First-principles data

r²SCAN predicts that monoclinic Ho2CrO6 (space group C2/c) has a nearest neighbours (Cr–O) of 1.62 Å and a nearest neighbours (Ho–O) of 2.22 Å.
GW (G0W0 from r²SCAN) gives monoclinic In7GaO12 (space group C2/c) a calculated band gap of 2.95 eV.